TiIr2 (space group Cmmm), (100) slab, film thickness 5.8 Å; r²SCAN; specific surface energy 3.19 J/m2